Formula, Case, Method, Remark, Result
gas-phase reaction SbH2(NiPr2) → SbH + HNiPr2, -, transition-state theory on r²SCAN-D4//PBE0-D3(BJ), not checked against measurements; the products need a change of spin, log10(k∞/s⁻¹) at 200 °C -3.3; log10(k∞/s⁻¹) at 300 °C -0.4; log10(k∞/s⁻¹) at 400 °C 1.6
single Mg atom on freestanding 1T-TiS2 monolayer with one S vacancy in the top S layer, -, HSE06+rVV10 on r²SCAN+rVV10 geometries, the same calculation in r2SCAN+rVV10 missed its lab check, transition-state energy for penetration relative to the free atom -0.27 eV; ΔE_TS for passing through the sheet (ref. adatom on pristine sheet) 2.07 eV
gas-phase dissociative electron attachment e⁻ + AlCl3(SMe2) → AlCl2(SMe2)⁻ (as loosely held pieces) + Cl, -, B2GP-PLYP-D3(BJ)//ωB97X-D3(BJ), not checked against measurements, thermodynamic threshold (T = 0 K) 3.62 eV
Co(iPr-dad)2 adsorbed on Co/Si-terminated CoSi(100) precovered with 20.5 Co per nm², "1.56 nm² cell, iPr-dad: 1,4-diisopropyl-1,4-diazabutadiene", rev-vdW-DF2, this method missed its lab check on clean surfaces, energy of adsorption (negative = exothermic) -4.57 eV
"h-BN-like ZnO with 33.3% Mg substitution on the cation sublattice, layers constrained to be planar", "in-plane lattice fixed to that of wurtzite (0001) at +2% biaxial strain, one Zn32Mg16O48 special quasirandom structure", r²SCAN+rVV10, not checked against measurements, a lattice parameter 3.304 angstrom; lattice parameter c 4.548 angstrom
wurtzite AlN, "interstitial gallium (Ga_{i}) diffusion, path: the lowest for long-range travel within one plane, charge +1", GGA-PBEsol, not checked against measurements, activation barrier for hopping 0.38 eV
Fd-3m Ge_(1−x)P_x with x = 1.85% (8.1×10²⁰ substitutional P atoms per cm³), "periodic charge-neutral doping, pristine r2SCAN lattice constants, SOC not included, using the L-valley conduction band edge", LAK on r²SCAN geometries, the same calculation in HSE06 missed its lab check, calculated Δ(E_C − E_V) on doping for the host-like band edges -0.079 eV
SiHOC(CH3)(CHC(CH3)(O)) adsorbed on Si-terminated NiSi2(111), -, rev-vdW-DF2, -, shortest O–Si bond length between adsorbate and surface 1.70 angstrom; shortest C–Si bond length between adsorbate and surface 2.02 angstrom; shortest Si–Ni bond length between adsorbate and surface 2.32 angstrom; shortest bond from adsorbate Si to surface Si 2.38 angstrom; largest C-C bond length inside the adsorbate 1.53 angstrom; longest intra-adsorbate C-O bond length 1.45 angstrom
amorphous 1:3:6 indium-gallium-zinc oxide, "Zn atom (neighbours O at 1.92, 1.93, 2.13 and 2.18 Å; nearest metal Zn at 2.86 Å; 2.14 Å from the defect) at an O vacancy (charge +1; the missing O was bonded to 1 Ga and 3 Zn; nearest metals Ga at 1.8 Å, Zn at 1.9 Å, Zn at 2.1 Å, Zn at 2.6 Å and Ga at 3.1 Å)", HSE06 on r²SCAN geometries, a learned potential made the glass; this form is never the stable one in HSE06, spin-up minus spin-down s-electron count in the atomic PAW sphere 0.008 electrons; spin-up minus spin-down p occupancy of the atom's PAW sphere 0.006 electrons; l = 2 spin population in the atom's PAW augmentation sphere 0.004 electrons
reaction MoH2Cp2* → MoHCp2* + H* on Si-terminated tetragonal MoSi2(112), -, RPBE//rev-vdW-DF2, -, "forward barrier E_a,fwd, referenced to the adsorbed reactant 0.55 eV; TS energy vs. gas-phase reactant 0.45 eV"
clean Si(100) surface with the p(2×2) buckled-dimer reconstruction, "one impact of a neutral 12 eV He atom, incident along the normal, aimed at a point 0.1 Å from the middle of the widest gap between the top atoms, on a line that passes 2.00 Å from Si 1.4 Å below the top and 0.10 Å from Si 2.7 Å below the top, slab at 0 K, at the moment of the greatest force on the projectile", RPBE on r²SCAN geometries, "not checked against measurements; one trajectory, not a mean", potential energy V (zero for the slab at rest with the projectile far away) 10.97 eV
bare Rh(111), "C atom (bonded to 3 H and N; one of 9 alike) of intact adsorbed Ta(NMe2)5, coverage 1.01 per nm²", RPBE ΔSCF on r²SCAN+rVV10 geometries, "its lab check passed, but had no case like this; at best metastable, as a reacted form is lower; the hole is probably overscreened in this small cell; a charge-transfer final state, so the main line may lie higher", C 1s core-electron binding energy (CEBE) from E_F on a scale anchored to one measured line 285.65 eV